Calculated properties

* gaseous Ti(CH2tBu)Cl3, name: trichloro(neopentyl)titanium: B2GP-PLYP-D3(BJ)//ωB97X-D3(BJ) (remark: not checked against measurements; the ion is at best metastable) adiabatic ionization energy 8.94 eV
* SrTiO₃ in the cubic Pm-3m structure with 12.5% of the Ti atoms replaced by Mo (2.1×10²¹ cm⁻³), non-SOC calculation, ordered array of neutral impurities, host at its undoped r2SCAN lattice constants: LAK on r2SCAN geometries (remark: not checked against measurements; its carriers are neither clearly free nor bound) mean energy of the minority-spin Mo d level in the conduction band (above the valence band edge) 4.89 eV, bottom of the minority-spin Mo d level in the conduction band (above the valence band edge) 4.25 eV, top of the minority-spin Mo d level in the conduction band (above the valence band edge) 5.35 eV, filling of the minority-spin Mo d level in the conduction band 0.0 %, share on Mo of the minority-spin Mo d level in the conduction band 28 %
* gaseous Ag(dmae), name: (2-dimethylaminoethoxo)silver: CCSD(T)//ωB97X-D3(BJ) (remark: not checked against measurements; the ion is at best metastable) adiabatic ionization energy 7.32 eV
* clean hexagonal La₂O₃(0001), surface O atom (bonded to 4 La; 1.0 Å below the adsorbate-free surface's top heavy atom) beside reacted acetylacetone (enol) (split into C5H7O2 (on La) and H (on O)), areal coverage of 0.83 per square nanometer: HSE06 ΔSCF on r2SCAN+rVV10 geometries (remark: its lab check passed, but had no case like this; the substrate's O line converged slowly; other products may be lower; a little less sure, as it converged slowly) core-level O 1s binding-energy shift (relative to the substrate's own line) -0.12 eV
* vacant O site near the interface of SiO₂ on both polar faces of Al₀.₂₅Ga₀.₇₅N, 1.1 Å into the amorphous SiO2 from interface 2, the N face, (000-1), of Al0.25Ga0.75N against SiO2, total charge 0, reaction: Si-Si + H2 → Si-H + H-Si: r²SCAN (remark: one path at one site in one model; not checked against measurements) forward barrier 2.42 eV, reverse barrier 1.77 eV, reaction energy (final less initial state) 0.65 eV
* Zn on Ir's site in amorphous Ir45Ta55, mean over sites: RPBE on r2SCAN geometries (remark: not checked against measurements; a learned potential made the glass; only 2 sites gave a value) substitution energy (against bulk Zn and bulk Ir) 0.86 eV
* amorphous oxide with a metal composition of In:Ga:Zn = 5:1:3, H atom (neighbours In at 1.84 Å (which has 4 O), In at 1.91 Å (5 O); nearest O at 2.52 and 2.77 Å) at an O vacancy with one H 2.4 Å away (charge 0; as H on metal; the missing O was bonded to 2 In, 1 Ga and 1 Zn; the metals nearest to the vacant site are In at 2.0 Å, In at 2.0 Å, In at 2.6 Å, In at 3.3 Å and Ga at 3.5 Å): HSE06 on r2SCAN geometries (remark: a learned potential made the glass; the structure isn't a minimum in HSE06; it may ionize in a larger cell; this form is never the stable one in HSE06) net s spin on the atom (in its PAW sphere) 0.006 electrons
* ZrSi₂ (zirconium disilicide) in No. 63, palladium diffusion by exchange with a vacancy, on Si's site, paired with a Si vacancy, axes c < a < b: RPBE on r2SCAN geometries (remark: not checked against measurements; activation energies built on it missed their lab check) migration barrier (within the (010) plane) 1.26 eV, upper bound on the migration barrier (in all three dimensions) 2.19 eV, top of the highest hop in which the guest moves (above the lowest guest-vacancy pair) 1.26 eV
* 2H-WSe₂:V (P63/mmc, 12.5% W-site substitution, [V] = 2.0×10²¹ cm⁻³), non-SOC calculation, bulk layered phase, ordered array of charge-neutral dopants, undoped lattice constants from r2SCAN+rVV10: LAK on r2SCAN+rVV10 geometries (remark: not checked against measurements) Fermi level below the valence band edge (undoped host with as many holes in rigid bands) 0.466 eV, density of states at the Fermi level (undoped host with as many holes in rigid bands) 1.1e+22 per eV per cm³
* an extra F atom in amorphous Ta50Si20N30, in one cell, at the most stable site, with nearby atoms Ta 2.14, Ta 2.17, Ta 2.20 Å away, without zero-point energy: RPBE on rescaled r2SCAN geometries (remark: not checked against measurements; the glass itself settled at a site, which makes this unsure; a most stable site has a host atom moved to another place, and a lower one may have been missed; a learned potential made the glass) solution energy at the most stable site (per atom, from F2 gas) -2.69 eV
* amorphous ternary oxide containing indium and gallium in a mole ratio of 2 to 1, O atom (bonded to 3 In and 1 Ga; 3.83 Å from the defect) at an O vacancy (charge +2; the missing O was bonded to 3 In; nearest metals In at 2.3 Å, In at 2.6 Å, Ga at 2.9 Å, In at 3.3 Å and Ga at 3.4 Å): HSE06 on r2SCAN geometries (remark: such values missed their lab check; a learned potential made the glass; the sign means little, as η is near 1) quadrupole coupling C_Q of ¹⁷O -2.30 MHz
* V_Ga near the HfO₂/GaAs(110) interface, distance 7.1 Å into GaAs from interface 2, (110) lower face of GaAs meeting HfO₂, site coordinated by 4 As: HISS (remark: one site in one model; the defect moves or rebonds away from this site; the same calculation in HSE06 missed its lab check) effective correlation energy U (charge +2) -0.53 eV, effective correlation energy U (charge +1) 1.08 eV, effective correlation energy U (charge 0) -1.02 eV, effective correlation energy U (charge -1) 0.51 eV
* amorphous ternary oxide containing indium and zinc in a mole ratio of 1 to 1, Zn atom (bonded to 4 O; 3.32 Å from the defect) at an O vacancy holding one H (charge +1; as H on metal; the missing O was bonded to 3 In and 1 Zn; nearest metals Zn at 1.8 Å, In at 2.2 Å, In at 2.3 Å, In at 2.8 Å and In at 2.9 Å): r²SCAN (remark: such values missed their lab check; a learned potential made the glass; the sign means little, as η is near 1) quadrupole coupling C_Q of ⁶⁷Zn -17.1 MHz, field-gradient asymmetry η 0.93
* alpha-gallium(III) nitride, Zn_Ga-B_Ga pair, charge 0, spin 1/2, about C1 symmetry, nucleus: N with 4 Ga at 1.94 to 1.96 Å, 2.98 Å from the atom with the most spin: DD-PBE0 on HSE06 geometries isotropic ¹⁴N hyperfine coupling a 4.58 MHz, axial ¹⁴N hyperfine coupling b (A∥ = a + 2b) 2.68 MHz, quadrupole coupling eQVzz/h of ¹⁴N -0.13 MHz, net spin on the atom (in its Voronoi cell) 0.048 electrons
* α-cristobalite SiO2(101) with 4.9 single silanols per nm², reaction Zn-O-H* + SiH3(NiPr2) → Zn-O-SiH3* + HNiPr2 (next cycle's ligand exchange; following O-H* + ZnMe2 → O-ZnMe* + CH4 and then O-ZnMe* + H2O → O-Zn(OH)* + CH4; the grafted Zn is bonded to one O and one OH of the surface), 1.63 nm² cell: r2SCAN+rVV10 (remark: the reference surface relaxed to a lower form) zero-point correction to the activation barrier (from the adsorbed state) 0.04 eV, zero-point correction to the transition-state energy (relative to the separated reactants) 0.04 eV, zero-point correction to the adsorption energy before reaction -0.01 eV, zero-point correction to the reaction energy (from the separated reactants to the separated products) 0.01 eV
* cerium-doped ZrO₂ in the polar Pca2_1 phase, Ce on 6.25% of cation sites, uniform switching through the tetragonal structure, (001) film, ε_biax = +2%, one quasirandom Zr₃₀Ce₂O₆₄ cell: HSE06 on r2SCAN+rVV10 geometries (remark: not checked against measurements; the tetragonal structure is no minimum here, so the path may pass by others) switching barrier 33.8 meV per formula unit
* bare (111)-oriented Al, band of the C-C stretch of CH2 bonded to C and Ru (mixed with the C-C stretch of CH3 bonded to C; one mode per cell) at the reacting site after the step Ru(dmbd)(CO)3 → Ru(dmbd)(CO)2* + CO* (dmbd = 2,3-dimethylbutadiene), 1.1 nm² per periodic cell: rev-vdW-DF2 (remark: such values missed their lab check in r2SCAN+rVV10; the product may have lower forms) harmonic wavenumber 1261 cm-1
* Ni3Al in Pm-3m, interstitial N, under 1 bar each of NH3 and H2, if no compound forms: r2SCAN+rVV10 on rescaled r2SCAN geometries (remark: not checked against measurements; run without spin, though r2SCAN would give the crystal moments; beyond the dilute limit, so only a formal value) log10 of the solubility in N atoms per host atom (400 °C) -1.8, log10 of the solubility in N atoms per host atom (800 °C) -0.8
* gaseous GaCpCl2, name: dichloro(cyclopentadienyl)gallium: G0W0@ωB97X-D3(BJ)//ωB97X-D3(BJ) binding energy of occupied level 1 (counted from the highest, with levels of like energy grouped) 9.4 eV
* p(2×2)-O/Ir(111) (0.25 ML, fcc hollow), C atom (bonded to H and 2 C; one of 2 alike) of intact adsorbed (1,3-cyclohexadiene)(methylcyclopentadienyl)iridium, areal coverage of 0.98 per square nanometer: RPBE ΔSCF on r2SCAN+rVV10 geometries (remark: not checked against measurements; partly dissociated, with a bond stretched by over 18%; a bond of the surface opens) core-level C 1s binding-energy shift (relative to C bonded to H, 2 C and Ir in gaseous Ir(MeCp)(chd), C-C 1.42 to 1.43 Å, C-Ir 2.27 Å, after adding the adsorbate-free surface's work function) -1.34 eV
* hydroxylated anatase TiO₂(001), OH_t density = 4.7 nm⁻² (t = terminal), reaction O-H* + ZrCp(NMe2)3 → O-Zr(C5H5)(NMe2)2* + HNMe2 (first ligand exchange), in-plane supercell area 1.28 nm²: RPBE//r2SCAN+rVV10 (remark: r2SCAN+rVV10 missed its lab check on barriers; no saddle was found; the barrier from the intact adsorbed state is unknown) overall barrier (largest rise from any state to a later one, desorption included) 0.48 eV
* zinc-blende gallium(III) arsenide in No. 216, Nᵢ, charge +1, Cs symmetry, local vibrational mode: the 3rd highest of 3: RPBE at r2SCAN's lattice (remark: the structure may be metastable in r2SCAN; may lie within the host's longitudinal optical band) harmonic wavenumber (64-site cell, one k-point) 312 cm-1
* 4H-SiC(0001) with one OH on every top-layer Si atom, ordered monolayer of the silanetriol C11H24O3Si (O-H* + R-Si(OH)3 → O-Si(OH)2R* + H2O, R = undec-10-enyl), 4.88 molecules/nm², 2 per cell: rev-vdW-DF2 (remark: this kind of calculation missed its lab check; on the hexagonally stacked one of this polytype's two terraces; the silanes aren't cross-linked) monolayer thickness (from the uncoated surface's top atom to the molecules', not counting H) 14.5 Å
* monoclinic hafnium dioxide in No. 14, Nb_Hf-Lu_Hf pair, energetically preferred configuration in each charge state: HSEsol (remark: not checked against measurements) relaxation volume (charge -1, Fermi level at the valence band top) 4.9 Å³, relaxation volume (charge -1, Fermi level at the conduction band bottom) 3.0 Å³